First-principles data

* beta-gallium oxide, Hf$_\text{Ga}$–Va$_\text{Ga}$ center, charge 0, spin 1, on the Ga site with 4 O at a mean 1.84 Å and the Ga site with 4 O at a mean 1.84 Å, about C2h symmetry, nucleus: Ga with 4 O at 1.82 to 1.86 Å, 4.28 Å from the atom with the most spin, mean of 2 alike: HSE06 quadrupole coupling eQVzz/h of ⁶⁹Ga 15.5 MHz, field-gradient asymmetry η 0.81, net spin on the atom (in its Voronoi cell) 0.000 electrons
* wurtzite gallium nitride in P6$_3$mc, no. 186, Fe$_\text{Ga}$–Mg$_\text{Ga}$ center, charge 0, spin 2, about Cs symmetry, nucleus: Ga with 4 N at 1.94 to 1.97 Å, 3.2 Å from the atom with the most spin, mean of 2 alike: r²SCAN on HSE06 geometries quadrupole coupling eQVzz/h of ⁶⁹Ga 7.67 MHz, net spin on the atom (in its Voronoi cell) 0.010 electrons